Calculated properties

Q: What does DFT-r2SCAN give for Al_N in N2TaTi (I41/amd) (an ordered alloy) (remark: not checked against measurements)?
A: The solution energy of Al relative to bulk Al and N2 is 8.17 eV.

Q: What does PBE0-D3(BJ) on r2SCAN+rVV10 geometries give for one H2O molecule in amorphous Si40O70 (SiOₓ, x = 1.75) (at one cell's lowest site, centred 2.71 Å from the nearest atom of the undisturbed glass, closest contact H to O 1.90 Å) (remark: not checked against measurements; the glass is a bond-switching model)?
A: The ΔE_sol (free gas → dissolved state, negative if exothermic) is -0.52 eV.